Computed values

SevenNet-l3i5 (machine-learned potential) predicts that BaCo2Si2 [I4/mmm] has a shear modulus (VRH average) of 33.47 GPa, an E_Hill of 86.61 GPa, an elastic stiffness c11 of 140.7 GPa, an elastic stiffness c12 of 31.97 GPa, an elastic stiffness c13 of 51.82 GPa and an elastic stiffness c33 of 86.32 GPa.